Within HSE06 hybrid DFT, Si on the In site (next to 3 S and 3 Se) in In4Se3S2 [No. 12] (1 in 12) is found to have a N(E) within ~0.4 eV of EF of 0.174 states/eV per atom.
Within optB88-vdW, IrCu3 [No. 194] is found to have a N(E) within ~0.4 eV of EF of 0.881 states/eV per atom.
Within DFT (PBEsol), Ag5Sn2 [No. 2] is found to have a N(E) within ~0.4 eV of EF of 0.305 states/eV per atom.
Within r2SCAN meta-GGA, Hf2Zr2N3 [No. 2] is found to have a N(E) within ~0.4 eV of EF of 0.360 states/eV per atom.